First-principles data

Task: estimate the r2SCAN+D3(BJ)-ATM result for Ir$_2$P$_2$TeS in P2$_1$, monoclinic.
Answer: enthalpy of formation -0.68 eV per atom

Q: What does r2SCAN+rVV10 give for Ge$_3$ScGaTe$_6$ in R3m, rhombohedral?
A: The enthalpy of formation is -0.38 eV per atom.

Q: What does optB88-vdW give for AuPt$_2$Hf in P4/mmm, tetragonal?
A: The enthalpy of formation is -0.71 eV per atom.

Task: estimate the r2SCAN+SOC result for AuTiHf in P4/nmm, tetragonal.
Answer: enthalpy of formation -0.44 eV per atom

Task: estimate the SCAN result for Pb$_2$Ge$_3$Si$_3$ in Amm2, orthorhombic.
Answer: enthalpy of formation 0.28 eV per atom

Q: What does r2SCAN give for Ag$_5$Zn in P4/mmm, tetragonal?
A: The enthalpy of formation is -0.01 eV per atom.

Task: estimate the LDA result for In$_4$Sr in I4/mmm, tetragonal (remark: doubtful: it includes the strain energy of another functional's geometry).
Answer: enthalpy of formation -0.33 eV per atom

Task: estimate the AM05 result for Ru$_3$Ti$_2$Zr in P4/mmm, tetragonal.
Answer: enthalpy of formation -0.69 eV per atom

Q: What does r2SCAN+SOC give for AgCuCa$_{10}$ in I4/mmm, tetragonal?
A: The enthalpy of formation is -0.04 eV per atom.

Task: estimate the LDA result for SnY$_2$La in P4mm, tetragonal.
Answer: enthalpy of formation -0.42 eV per atom

Q: What does PET-OMat-S+D3(BJ) (machine-learned potential) give for RuAsTe in P21/c?
A: The enthalpy of formation is -0.43 eV per atom.

Q: What does r2SCAN+D3(BJ) give for BeCs$_4$As$_2$ in R$\bar{3}$m, rhombohedral (remark: doubtful: it includes the strain energy of another functional's geometry)?
A: The enthalpy of formation is -0.56 eV per atom.

Task: estimate the r2SCAN-L result for MnKF$_2$Cl$_2$ in P4/mmm, tetragonal.
Answer: enthalpy of formation -2.19 eV per atom

Task: estimate the r2SCAN result for GaSr$_2$O$_3$H in I4mm, tetragonal.
Answer: enthalpy of formation -2.24 eV per atom

Task: estimate the r2SCAN result for Ba2FeLi in R3m (remark: not the ground state).
Answer: enthalpy of formation 0.42 eV per atom

Q: What does LAK give for AlGaPd$_2$Ag$_4$ in P$\bar{6}$m2, hexagonal (remark: doubtful: it includes the strain energy of another functional's geometry)?
A: The enthalpy of formation is -0.10 eV per atom.

Q: What does LDA give for Y$_2$B$_2$O$_4$SeS in Cm, monoclinic (remark: doubtful: it includes the strain energy of another functional's geometry)?
A: The enthalpy of formation is -2.72 eV per atom.

Task: estimate the LDA result for B$_3$PAsSb in Cm, monoclinic (remark: doubtful: it includes the strain energy of another functional's geometry).
Answer: enthalpy of formation 0.02 eV per atom

Q: What does r2SCAN+rVV10 give for Pt$_3$Ni$_2$Co$_4$ in C2/m, monoclinic?
A: The enthalpy of formation is -0.02 eV per atom.

Q: What does r2SCAN give for Zn$_4$RbP$_2$As in P4/mmm, tetragonal?
A: The enthalpy of formation is -0.39 eV per atom.

Task: estimate the PBEsol+D3(BJ) result for LiCsTe in P4/nmm, tetragonal.
Answer: enthalpy of formation -1.22 eV per atom

Task: estimate the r2SCAN result for K$_2$Te$_5$ in C2/m, monoclinic.
Answer: enthalpy of formation -0.63 eV per atom

Q: What does PET-OMat-S (machine-learned potential) give for A15 Mo3Sn in Pm-3n?
A: The enthalpy of formation is 0.07 eV per atom.

Q: What does PBEsol give for YTeF in P$\bar{6}$m2, hexagonal?
A: The enthalpy of formation is -2.61 eV per atom.

Task: estimate the HSE06 result for GaCuTi$_4$N$_2$ in P$\bar{6}$m2, hexagonal (remark: doubtful: it includes the strain energy of another functional's geometry).
Answer: enthalpy of formation -1.13 eV per atom

Task: estimate the WC result for Ga$_2$VNb$_3$C$_2$ in P3m1, trigonal (remark: doubtful: it includes the strain energy of another functional's geometry).
Answer: enthalpy of formation -0.59 eV per atom

Task: estimate the TPSS result for Mg2In in P-62m (remark: doubtful: it includes the strain energy of another functional's geometry).
Answer: enthalpy of formation -0.09 eV per atom

Task: estimate the vdW-DF3-opt2 result for GaLiSeS in I2$_1$2$_1$2$_1$, orthorhombic.
Answer: enthalpy of formation -1.02 eV per atom

Task: estimate the vdW-DF-C09 result for LaAlO3 in P21/m (remark: doubtful: it includes the strain energy of another functional's geometry).
Answer: enthalpy of formation -3.42 eV per atom
Measurements on La2Al2O6 (R-3c) find a formation enthalpy of -3588 kJ/mol, or -3.7185 eV/atom (298 K).

Q: What does r2SCAN give for MnAgGa in P63/mmc?
A: The enthalpy of formation is -0.03 eV per atom.

Task: estimate the WC result for AlGaNi$_2$ in P4/mmm, tetragonal.
Answer: enthalpy of formation -0.54 eV per atom

Task: estimate the MACE-MPA-0 (machine-learned potential) result for Mg$_2$SeTe in P4/mmm, tetragonal.
Answer: enthalpy of formation -0.99 eV per atom